Calculated properties

* Ho7Au2Te2 [C2/m]: r2SCAN meta-GGA mean Bader charge (Ho) 1.22 e, mean Bader charge (Au) -2.67 e, mean Bader charge (Te) -1.61 e
* CsPF6 [R-3m]: r2SCAN meta-GGA mean Bader charge (Cs) 0.97 e, mean Bader charge (P) 4.00 e, mean Bader charge (F) -0.83 e
* TiNiPt2 [P4/mmm]: r2SCAN meta-GGA mean Bader charge (Ti) 1.64 e, mean Bader charge (Ni) 0.04 e, mean Bader charge (Pt) -0.84 e
* CuAl₂S₄ (copper aluminum sulfide) [Fd-3m, cubic]: r2SCAN meta-GGA mean Bader charge (Cu) 0.68 e, mean Bader charge (Al) 2.37 e, mean Bader charge (S) -1.35 e